DFT results

Q: What does MACE-MPA-0 (machine-learned potential) give for the (100) Cu1 P2 Sc1 surface (space group P4/nmm, #129) (t_film = 5.4 Å)?
A: The γ_surf is 1.4 J/m².

Task: estimate the SevenNet-0 (machine-learned potential) result for the (010) Nb1 O4 V1 surface (space group P21/c, #14) (t_film = 4.7 Å).
Answer: γ_surf 0.8 J/m²

Task: estimate the r2SCAN+rVV10 result for the (100) rutile TiO2 surface (space group P42/mnm, #136) (t_film = 4.6 Å).
Answer: computed minimum vertical band gap 3.631 eV
In the lab, bulk TiO2 (rutile, P42/mnm) shows a smallest direct gap of 3.2 eV.

Q: What does DFT-LDA give for a sheet of MnNiCl2I2 (space group Cm) (1 layer)?
A: The cleaving energy is 0.2 J/m².

Task: estimate the GGA-PBE result for Pd2Pt2GeSi3 (space group Pm).
Answer: DOS near EF (about ±0.4 eV) 0.288 states/eV per atom

Task: estimate the GGA-PBEsol result for Cl2 I1 Li3 (space group I4/mmm, #139) (remark: doubtful).
Answer: lowest zone-centre optic mode frequency (negative when imaginary) -95.35 cm-1

Q: What does PBE+D3(BJ) give for an isolated sheet of Sb1 Sc1 Se1 Te2 (space group R3m, #160) (thickness 1 layer) (remark: doubtful)?
A: The ionization potential is 5.7 eV.

Q: What does GGA-PBE give for the (001) As2 Zr1 surface (space group Pnma, #62) (t_film = 4.6 Å) (remark: doubtful)?
A: The DOS near EF (about ±0.2 eV) is 0.126 states/eV per atom.

Task: estimate the MACE-MPA-0 (machine-learned potential) result for a neutral vacancy on the zinc sublattice (site 3 of 5) in Cd2 O7 Zn5 (space group R3m, #160) (42-atom supercell, elemental reference states).
Answer: formation energy 4.9 eV

Task: estimate the GGA-PBEsol result for the (111) fluorite-type PtSn2 surface (t_film = 3.7 Å).
Answer: average nearest-neighbour interatomic distance 2.763 Å, slab thickness between the outermost nuclei 1.656 Å and smallest interatomic separation 2.763 Å

Task: estimate the GGA-PBEsol result for ordered Hf0.5Zr0.25Ti0.25O2 (space group I-4, #82).
Answer: formation energy from the elements -3.5 eV per atom

Q: What does GGA-PBEsol give for a sheet of Ta2Sn2Se5S3?
A: The workfunction is 5.2 eV.